First-principles data

Formula  Space group  Method  Unit-cell edge length a [Å]  b-axis lattice constant [Å]  Cell length c [Å]  ρ [g/cm3]  Average nearest-neighbour interatomic distance [Å]
SnGeSi4  Imm2  PBEsol  3.987  3.993  17.02  3.721  2.420